First-principles data

Calculations on tetragonal Al6RhNi3Nb2 (space group I4mm, No. 107) (under 5 GPa) with r²SCAN yield a min. optical phonon freq. at Γ (imag. as negative) of 133.8 1/cm.